DFT results

[HISS] V_O with added F near the a-Al2O3/a-InGaZn4O7 interface, 6.4 Å from interface 1 on the amorphous InGaZn4O7 side (remark: one site in one model; a lower structure may be missing; not checked against measurements): E_b(F) at E_F = E_V of a-InGaZn4O7 (vs. free F atom, E_b > 0 means bound) = 2.78 eV, dissociation energy for release of a free F atom, E_F at midgap of a-InGaZn4O7 = 4.48 eV
[RPBE on r²SCAN geometries] Ti2AlN (space group P63/mmc), Ru migration by the vacancy mechanism, on Al's site, paired with a vacancy of Al (remark: the same calculation in r2SCAN missed its lab check): extrinsic diffusion activation energy (fixed vacancy concentration) = 0.78 eV